DFT results

Task: estimate the GW (G0W0@PBEsol) result for MgHg2Se3 (Cmc21, #36).
Answer: calculated direct band gap 0.728 eV